DFT results

| compound | space group | method | net spin moment [μB/atom] |
|---|---|---|---|
| CaSbS₂Br | C2/m | r2SCAN+rVV10 | 0.00 |